Crystal, Symmetry, Functional, Result
Hg2La3, No. 139, DFT-r2SCAN, states at the Fermi level 0.88 per eV per atom
Cm(OH)2Cl, No. 11, r2SCAN shifted to the HSE06 gap, onset of direct absorption at 1 per μm 6.57 eV; calculated onset above band gap 0.17 eV; onset of direct absorption at 10 per μm 6.82 eV; direct absorption at 589 nm 0.00 per μm; efficiency of an ideal solar cell 0.5 μm thick by direct absorption 0.0 %